First-principles data

Within PBEsol ΔSCF on r2SCAN+rVV10 geometries, a surface Ta atom (bonded to 6 O; 3.8 Å below the adsorbate-free surface's top heavy atom) beside intact adsorbed MoO2Cl2 on amorphous Ta2O5 with 4.7 OH per nm² (coverage 0.79 per nm²) (remark: its lab check passed, but had no case like this; one small patch, and a learned potential made the glass; the surface is metastable, as it has a lower form; its calibration, in a metal, may not carry over; less sure for a transition metal in a compound) is found to have a BE(Ta 4f7/2) relative to E<sub>vac</sub> of the surface prior to adsorption (single-line experimental calibration) of 30.37 eV.